{"compound": "intermetallic Fe2RuAl3", "space_group": "P4/mmm", "method": "r2SCAN", "remark": "doubtful: it relaxed to a cell whose proportions differ from the given one's by over 8%", "density of states within about 0.2 eV of the Fermi level [states/eV per atom]": 0.645, "spin polarisation near the Fermi level [%]": -55.90, "elastic constant C11 [GPa]": 174.3, "elastic constant C12 [GPa]": 162.3, "elastic constant C13 [GPa]": 91.94, "elastic constant C33 [GPa]": 333.7}
{"compound": "lead magnesium tin telluride Pb2MgSnTe4", "space_group": "R3m", "system": "biaxially strained by -2% in the (11-20) plane", "method": "PBEsol", "remark": "without LO-TO splitting", "highest zone-center phonon frequency [cm⁻¹]": 217}